Simulation summary

r2SCAN predicts that a neutral O vacancy in Hf3SnO2(AsO4)4 in Cm has a vacancy-induced change in total magnetic moment of 0.00 μB.